Calculated properties

crystal & space group & functional & states at the Fermi level [per eV per atom] \\
\hline
monoclinic intermetallic Ag$_{2}$Zn$_{6}$Al & C2/c, no. 15 & r²SCAN & 0.21 \\
ZnGe14Si17 & Pm & r²SCAN & 0.13 \\
cubic intermetallic ZnSn$_{2}$ & Fm-3m, no. 225 & r²SCAN & 0.31 \\
orthorhombic intermetallic Sr$_{2}$NiZnGa$_{2}$ & Ibam, no. 72 & r²SCAN & 0.63 \\
FrNbTe3 & P63mc & r2SCAN+rVV10 & 0.25 \\
hexagonal SnAsSe$_{3}$ & P6$_{3}$mc, no. 186 & r2SCAN+rVV10 & 0.51 \\
LaRhIn & P-62m & r²SCAN & 0.77 \\
monoclinic Sr$_{4}$NiCoFe$_{2}$O$_{12}$ & Cm, no. 8 & r2SCAN+U & 0.20 \\
tetragonal intermetallic Hf$_{2}$Ni$_{9}$Zn & P4/mmm, no. 123 & r²SCAN & 0.42 \\
trigonal intermetallic Y$_{2}$MgCu$_{3}$ & P-3m1, no. 164 & r²SCAN & 0.63 \\
orthorhombic Mg$_{2}$NiRuAs$_{2}$ (magnesium nickel ruthenium arsenide) & Ibam, no. 72 & r²SCAN & 0.52 \\
orthorhombic intermetallic FeCo$_{5}$Al$_{6}$ & Cmmm, no. 65 & r²SCAN & 0.18 \\
hexagonal Nb$_{4}$C$_{2}$SbAs & P-6m2, no. 187 & r²SCAN & 0.46 \\
tetragonal LaRhAs (lanthanum rhodium arsenide) & I4$_{1}$md, no. 109 & r²SCAN & 0.49 \\
tetragonal intermetallic LaScSn & I4/mmm, no. 139 & r²SCAN & 0.55 \\
hexagonal intermetallic LaMnNi$_{3}$Al & P-6m2, no. 187 & r²SCAN & 0.55 \\